Simulation summary

PET-OMAD-S+D3(BJ) (machine-learned potential) predicts that BSe (R-3m) (4 GPa) has a volume of 14.2 Å^3/atom.

HSE06+D3(BJ) gives C<sub>7</sub>H<sub>9</sub>NO<sub>6</sub>S (P-1) (1 GPa) a theoretical band gap E<sub>g</sub> of 4.14 eV.

rev-vdW-DF2 gives FePdSe<sub>4</sub> (C2/m) (parallel spin configuration) a maximum atom-resolved spin moment of 1.240 μB, a density of states N(E) averaged over approximately E<sub>F</sub> ± 0.4 eV of 0.683 states/eV per atom and a spin polarization near the Fermi level of -46.01 %.

PBEsol predicts that Hf<sub>2</sub>Pt<sub>2</sub>GaBi (Cm) has a total energy with respect to the I-42d-ordered phase of -5.706 meV per atom.

HSE06 gives ordered Hf<sub>2</sub>Fe<sub>2</sub>CuRhAl<sub>0.5</sub>In<sub>1.5</sub> (Fmm2) (remark: not the ground state; doubtful) a volume of 16.5 Å^3/atom.

SCAN gives Sc5P4Se (Immm) (on the lattice of Sc5As4Se) a theoretical band gap E<sub>g</sub> of 0.00 eV.

r²SCAN+D3(BJ) gives CsSbTe<sub>2</sub> (R3m) (+2.4% shear deformation between [0001] and [11-20]) a theoretical minimum direct band gap of 1.386 eV.

rVV10 gives ReWS3Se (P3m1) a C<sub>13</sub> of 16.48 GPa, a C<sub>33</sub> of 60.28 GPa, a C<sub>44</sub> of 15.38 GPa, a maximum atom-resolved spin moment of 0.398 μB and a Poisson's ratio ν<sub>H</sub> in the Hill approximation of 0.291.

rVV10 gives C<sub>6</sub>H<sub>6</sub>N<sub>2</sub>OSe<sub>2</sub> (P2<sub>1</sub>) (remark: doubtful) a hole eff. mass (directional harmonic avg.) of 2.290 m₀.

PBEsol gives Rh<sub>5</sub>Sn<sub>3</sub> (Cmmm) a density of states N(E) averaged over approximately E<sub>F</sub> ± 0.2 eV of 0.554 states/eV per atom, a Hill-averaged shear modulus G<sub>H</sub> of 83.84 GPa, a Hill-averaged Young's modulus of 220.6 GPa, a Poisson's ratio ν<sub>H</sub> in the Hill approximation of 0.316, a polycrystalline P-wave velocity of 5.208 km s⁻¹ and a polycrystalline transverse sound velocity of 2.703 km s⁻¹.

SevenNet-0 (machine-learned potential) predicts that RuTi<sub>2</sub>NbN<sub>4</sub> (R3m) has a lowest optical-branch frequency at the BZ center (negative for an imaginary mode) of -46.61 cm^-1.

vdW-DF2 predicts that Y<sub>2</sub>ScBN<sub>4</sub> (I-4m2) has a density of states N(E) averaged over approximately E<sub>F</sub> ± 0.2 eV of 0.049 states/eV per atom.